When Pt vacancy in Sr8PtSi2O14 (space group C2) is calculated with HSE06, the trap level E_t − E_v (0/−2) is 1.51 eV, the trap depth E_c − E_t (0/−2) is 2.52 eV, the trap level E_t − E_v (−2/−4) is 2.04 eV and the trap depth E_c − E_t (−2/−4) is 1.99 eV. When N on O's site in Li2CaGeO4 (space group I-42m) is calculated with r²SCAN with HSE06 band edges, the trap level E_t − E_v (+1/0) is 1.45 eV, the trap depth E_c − E_t (+1/0) is 4.73 eV, the trap level E_t − E_v (0/−1) is 2.83 eV and the trap depth E_c − E_t (0/−1) is 3.35 eV. We ran DD-RSH-CAM on yttrium substituting for cadmium in cadmoselite (CdSe) and found that its trap level E_t − E_v (+1/0) is 2.09 eV and its trap depth E_c − E_t (+1/0) is 0.02 eV. We ran r²SCAN with HSE06 band edges on magnesium substituting for copper in In2Cu2TeS3 (space group C2) and found that its trap level E_t − E_v (+1/0) is 1.03 eV and its trap depth E_c − E_t (+1/0) is 0.01 eV.